Computed values

formula & space group & case & method & remark & γ_surf [J m⁻²] \\
\hline
SrIrSi & P4/nmm & (100) surface, 12.2 Å film & HSEsol & doubtful: it includes the strain energy of another functional's geometry & 1.28 \\
rhombohedral AlPd6Ba2Sb & R-3m, no. 166 & (11-20) face, 13.7 Å film & vdW-DF3-opt2 & doubtful: it includes the strain energy of another functional's geometry & 0.93 \\
TiPtPdAu & I-4m2 & (100) surface, 7.9 Å film & DFT (LDA) & doubtful: it includes the strain energy of another functional's geometry & 2.41 \\
Ir2Ni & Immm & (010) surface, 12.9 Å film & optB88-vdW & doubtful: it includes the strain energy of another functional's geometry & 3.08 \\
K2Ti2O5 & C2/m & (010) surface, 5.7 Å film & hybrid DFT (HSE06) & - & 0.61 \\
orthorhombic Mo2WNb & Immm, no. 71 & (100) face, 11.1 Å film & hybrid DFT (HSE06) & doubtful: it includes the strain energy of another functional's geometry & 3.81 \\
orthorhombic BiWSc2O8 & Cmmm, no. 65 & (010) face, 3.4 Å film & DFT-PBEsol & - & 0.95 \\
tetragonal NiCo2 & I4/mmm, no. 139 & (110) face, 3.4 Å film & MEAM (force field) & - & 1.91 \\
tetragonal CuAu2Sc3 & P4/mmm, no. 123 & (101) face, 6.3 Å film & DFT (r2SCAN) & - & 1.51 \\
tetragonal Ru5Nb2Ti3 & P4/mmm, no. 123 & (110) face, 6.5 Å film & hybrid DFT (HSE06) & doubtful: it includes the strain energy of another functional's geometry & 2.65 \\
CoNiGe & Pmc21 & (110) surface, 10.0 Å film & DFT (r2SCAN) & - & 1.55 \\
HfGa2-type Al2Ti & - & (001) face, 6.0 Å film & DFT-PBEsol & - & 1.76 \\